DFT results

cubic AlN [Fm-3m, cubic], (001) facet, 10.1 Å slab by DFT (PBE) (remark: doubtful: it includes the strain energy of another functional's geometry) → surface energy 1.2 J/m²
orthorhombic GeSiO4 [Cmmm, orthorhombic], (010) facet, 12.3 Å slab by DFT (PBEsol) → surface energy 1.1 J/m²
tetragonal LaC2 [I4/mmm], (001) surface, 6.5 Å film by r2SCAN meta-GGA → surface energy 0.9 J/m²
β-TaNO [P21/c], (001) surface, 5.1 Å film by DFT (PBE) → surface energy 1.3 J/m²
tetragonal TiHfSe4 [I4_1/amd, tetragonal], (110) facet, 9.3 Å slab by DFT-LDA (remark: doubtful: it includes the strain energy of another functional's geometry) → surface energy 0.4 J/m²
HfTiO4 [C2], (100) surface, 9.7 Å film by DFT (PBE) → surface energy 1.0 J/m²
Pb3S2Se [Immm], (010) surface, 12.0 Å film by DFT (PBEsol) → surface energy 0.2 J/m²
FeNi4 [C2/m], (100) surface, 3.6 Å film by DFT (PBE) → surface energy 2.3 J/m²
HgZnSe2 [P3m1], (11-20) surface, 8.3 Å film by RPBE (remark: doubtful: it includes the strain energy of another functional's geometry) → surface energy 0.1 J/m²
rhombohedral Cd5STe4 [R3m, rhombohedral], (11-20) facet, 4.6 Å slab by SCAN (remark: doubtful: it includes the strain energy of another functional's geometry) → surface energy 0.2 J/m²
rock-salt ZnO [Fm-3m], (001) surface, 10.8 Å film by PBE+D3(BJ) (remark: doubtful: it includes the strain energy of another functional's geometry) → surface energy 1.0 J/m²
trigonal Pb3SSeTe [P3m1, trigonal], (11-20) facet, 4.3 Å slab by DFT (PBEsol) (remark: doubtful: it includes the strain energy of another functional's geometry) → surface energy 0.3 J/m²
hexagonal In3Cd [P6_3/mmc, hexagonal], (0001) facet, 13.5 Å slab by DFT (PBE) → surface energy 0.3 J/m²
trigonal MgBeO2 [P3m1, trigonal], (11-20) facet, 9.1 Å slab by DFT-LDA (remark: doubtful: it includes the strain energy of another functional's geometry) → surface energy 0.8 J/m²
WC-type TaN, (11-20) facet, 10.2 Å slab by revPBE (remark: doubtful: it includes the strain energy of another functional's geometry) → surface energy 2.9 J/m²
orthorhombic Al2CuRu [Cmme, orthorhombic], (110) facet, 8.6 Å slab by DFT (PBEsol) → surface energy 1.9 J/m²
tetragonal Pb2SSe [P4/mmm, tetragonal], (110) facet, 6.0 Å slab by WC (remark: doubtful: it includes the strain energy of another functional's geometry) → surface energy 0.2 J/m²
ZrMoN2 [P-6m2], (11-20) surface, 8.8 Å film by PET-MAD-S 1.6 (machine-learned potential) → surface energy 2.4 J/m²
orthorhombic Mg6SiGe2 [Immm, orthorhombic], (001) facet, 13.5 Å slab by PET-OMAD-S (machine-learned potential) → surface energy 0.8 J/m²
trigonal In3Ni2 [P-3m1, trigonal], (10-10) facet, 7.5 Å slab by DFT (PBE) (remark: doubtful: it includes the strain energy of another functional's geometry) → surface energy 1.1 J/m²
tetragonal WGe2 [I4/mmm, tetragonal], (110) facet, 11.7 Å slab by DFT-LDA (remark: doubtful: it includes the strain energy of another functional's geometry) → surface energy 2.0 J/m²
monoclinic Al2Sc3N5 [C2/m, monoclinic], (100) facet, 6.9 Å slab by PET-MAD-S 1.6 (machine-learned potential) → surface energy 2.1 J/m²
orthorhombic Ga2InAs3 [Imm2, orthorhombic], (010) facet, 18.7 Å slab by SevenNet-0 (machine-learned potential) → surface energy 0.5 J/m²
zinc-blende CdTe [F-43m], (110) surface, 4.7 Å film by MACE-MPA-0+D3(BJ) (machine-learned potential) → surface energy 0.3 J/m²